α-alumina (R3̄c, no. 167), pair made of F incorporated on the O sublattice and Mg incorporated on the Al sublattice (F_O–Mg_Al), charge -1, spin 1/2, about C1 symmetry, nucleus: Mg with 1 F at 1.94 Å and 5 O at 1.95 to 2.16 Å, part of the defect, 3.49 Å from the atom with the most spin by hybrid DFT (HSE06) (remark: this charge is never the stable one) → quadrupole coupling eQVzz/h of ²⁵Mg 7.47 MHz, field-gradient asymmetry η 0.68, net spin on the atom (in its Voronoi cell) 0.051 electrons, net s spin on the atom (in its PAW sphere) 0.005 electrons, net p spin on the atom (in its PAW sphere) 0.004 electrons, net d spin on the atom (in its PAW sphere) 0.001 electrons